[rev-vdW-DF2] solid Zn(Me)2, molecular crystal, space group P21/c, 4 formula units per primitive cell: mean Zn-C bond length = 1.944 Å, shortest intermolecular H-H contact = 2.46 Å, shortest intermolecular C-H contact = 3.09 Å, shortest intermolecular C-C contact = 3.70 Å, shortest intermolecular Zn-Zn contact = 3.75 Å